With r²SCAN, we obtain for ZnO (P3m1, trigonal) a mean electron mass of 0.18 m_e. In experiments on ZnO (P63mc), the electron mass is 0.24 m_e (298 K).

Calculations on C15 Rh2Ca with BLYP (remark: without LO-TO splitting) yield a top optical phonon of 249 cm-1.

With r2SCAN+D3(BJ), we obtain for HfSn4S4Se6 (P3m1, trigonal) an energy of formation of -0.73 eV/atom.

With r2SCAN+rVV10, we obtain for Pb2InYO7 (Imma, orthorhombic) a calculated band gap of 0.72 eV.

With LDA+SOC, we obtain for Mn2VGe (P4/mmm, tetragonal) (-1.2% biaxial strain in the (100) plane) a density of states within about 0.2 eV of the Fermi level of 0.893 states/eV per atom, a largest spin moment on one atom of 0.507 μB and a largest orbital moment on one atom, in size of 0.009 μB.

With HLE17, we obtain for 2H-WTe2 (-0.75% uniaxial strain along [11-20]) (remark: doubtful) an onset of strong absorption (10 per μm) of 1.290 eV.

Calculations on CaReF6 (R-3) with PBEsol yield a lattice constant c of 14.60 Å, a density of 4.097 g/cm³, a mean distance to the nearest neighbour of 1.989 Å, a shortest distance from F to its first shell of neighbours of 1.953 Å and a longest distance from F to its first shell of neighbours of 1.953 Å.

With PBEsol, we obtain for GaRu (Immm, orthorhombic) a transverse speed of sound in a polycrystal of 2.702 km/s and an elastic Debye temperature of 374.4 K.

With PBEsol, we obtain for AgYSe2 (C2/m, monoclinic) a mean electron mass of 0.94 m_e.

Calculations on BiSbSi2O7 (C2, monoclinic) with GW (G0W0 from r2SCAN) yield a calculated band gap of 3.87 eV.

With HSE06, we obtain for AlGaB2As4 (P1, triclinic) a density of 4.798 g/cm³, a mean distance to the nearest neighbour of 2.186 Å, a lattice constant a of 7.401 Å, a lattice constant b of 7.410 Å and a lattice constant c of 7.411 Å.

With HISS, we obtain for GaIn3AlN5 (R3m) (-0.75% uniaxial strain along [11-20]) a calculated smallest direct gap of 1.840 eV.